Formula & Space group & Functional & Formation enthalpy [eV per atom] \\
\hline
Ba3Mg7Zn2 & R-3m & r2SCAN & -0.10 \\
YMg4Co & Pmma & r2SCAN & 0.01 \\
Mn3AsO8 & P63mc & r2SCAN+U & -1.67 \\
Ni5SiS2 & I4/mmm & r2SCAN+rVV10 & -0.47 \\
Sc11Ru4Sn9 & Cmmm & r2SCAN & -0.63 \\
Ba2MgAl3Sn4 & P-4m2 & r2SCAN & -0.41 \\
CaLa3Ge2 & Pmc21 & r2SCAN & -0.68 \\
Li5SnAs3 & C2/c & r2SCAN & -0.64 \\
ScAu3Al & C2/m & r2SCAN & -0.66 \\
SrAuAl2 & Cmcm & r2SCAN & -0.53 \\
P-Cu2MoS4 & - & r2SCAN+rVV10 & -0.52 \\
SrHg2Br6 & C2/m & r2SCAN+rVV10 & -1.11 \\